At the HSE06 + spin-orbit coupling level, electrons as charge carriers in monoclinic Sr2Ca(BO3)2 [#12] shows a Seebeck coefficient α for a doping density of 1e+18/cm³ at 600 K of -515 μV K⁻¹, a Seebeck coefficient α for a doping density of 1e+19/cm³ at 600 K of -319 μV K⁻¹ and a Seebeck coefficient α for a doping density of 1e+20/cm³ at 600 K of -140 μV K⁻¹.